WTeCrMoO12 (P4, no. 75); PBEsol; formation energy -1.57 eV/atom
SnGeSi2O8 (P-1, no. 2); WC (remark: doubtful: it includes the strain energy of another functional's geometry); formation energy -2.08 eV/atom
In5GaSb6 (Cm, no. 8); AM05; formation energy -0.10 eV/atom
D011 NiAl3; PBEsol (remark: doubtful: it includes the strain energy of another functional's geometry); formation energy -0.42 eV/atom; vs observed: formation enthalpy = -150.6 kJ/mol